Simulation summary

When a gain peak (mostly the umbrella of CH3 bonded to C) in the infrared difference spectrum (after less before, reacting groups only, field normal to the surface, 20 cm-1 line width) of the step O-SiMe3* + AlMe2(OiPr) → O-AlMe(OiPr)* + SiMe4 (earlier: SiMe3(NMe2) binds at O-H and loses NMe2 as HNMe2) on (101) surface of α-cristobalite SiO2 with 4.9 Q³ silanols/nm² (computational cell 1.6 nm² in area) is calculated with r2SCAN+rVV10 (remark: such values missed their lab check in r2SCAN+rVV10; the product may have lower forms), the band position (harmonic approximation) is 1382 cm^-1.

We ran HSE06 on Cr at the Y position (Cr(Y)) in trigonal YOF (remark: this method missed its lab check on levels) and found that its ZPL energy for hole capture by the -1 charge state is 3.66 eV, its reorganisation energy λ for hole capture by a centre of charge -1 is 1.99 eV, its average phonon energy for hole capture in charge state -1 is 51 meV, its lower-bound Huang-Rhys factor for capture of a hole by the defect with charge -1 is 38.7, its classical barrier ΔEb for non-radiative hole capture in the -1 charge state is 0.35 eV and its Eem (radiative h⁺ capture, initial charge -1) is 1.67 eV.